Computed values

We ran ωB97M-V/SMD//B3LYP-D4 on the second transition state in the aqueous cleavage of the Si-Ge bond of Si(OH)2-Ge on an edge of a ten-atom cage cut from silicon and capped with H, as on a (100) face, with Si elsewhere (a cluster model of SiGe) by F⁻ (3 further explicit waters, etchant at 1 mol/L, associative path; at this point: Si-Ge breaks) and found that its Si-Ge Wiberg bond order (bond to the leaving group) is 0.29, its intrinsic atomic orbital charge on the central Si is 1.51 e and its intrinsic atomic orbital charge on the leaving Ge is -0.42 e.
We ran ωB97M-V/SMD//B3LYP-D4 on the second transition state for hydrolysis of the Si–Ge bond in the SiGe cluster model Si(OH)F$_2$-GeH$_3$ in water (3 further explicit waters, in pure water, associative path; at this point: Si-Ge breaks) and found that its Si-Ge Wiberg bond order (bond to the leaving group) is 0.17, its intrinsic atomic orbital charge on the central Si is 2.01 e and its intrinsic atomic orbital charge on the leaving Ge is -0.39 e.